Crystal	Space group	System	Method	Remark	Surface energy [J/m²]
CoPTe(1 0 0) slab	Pca2₁, #29	film thickness 5.8 Å	mBEEF	doubtful: it includes the strain energy of another functional's geometry	0.74
V4MoPt5	P4/mmm	(110) surface, 7.6 Å film	CHGNet 0.3.0 (machine-learned potential)	-	1.11
La₂Ti₂O₇(1 1 0) slab	C2/m, #12	film thickness 11.6 Å	vdW-DF-cx	doubtful: it includes the strain energy of another functional's geometry	0.96
huanzalaite (MgWO₄)	-	(0 0 1) surface plane, film thickness 9.9 Å	LDA	doubtful: it includes the strain energy of another functional's geometry	1.41
Al₃BN₂P₂(11-20) slab	P3m1, #156	film thickness 6.6 Å	r²SCAN	-	0.67
Mn3Fe5	R-3m	(11-20) surface, 4.8 Å film	PET-OMat-S (machine-learned potential)	-	2.68
ScPtAg(1 0 0) slab	P4/nmm, #129	film thickness 8.7 Å	TM	doubtful: it includes the strain energy of another functional's geometry	1.84
Sc₅IrIn₄(1 1 0) slab	P4/mmm, #123	film thickness 4.5 Å	GGA-PBEsol	-	1.16
BaAlSnH	P3m1	(11-20) surface, 6.9 Å film	HSE	-	0.77
Hf₃C₂(11-20) slab	R-3m, #166	film thickness 9.8 Å	r²SCAN	-	3.00
SrLaIr₂Ga₂(11-20) slab	P-3m1, #164	film thickness 6.4 Å	vdW-DF-cx	doubtful: it includes the strain energy of another functional's geometry	1.48
Sc3GeS2	P-3m1	(11-20) surface, 7.4 Å film	HSE12+SOC	doubtful: it includes the strain energy of another functional's geometry	1.27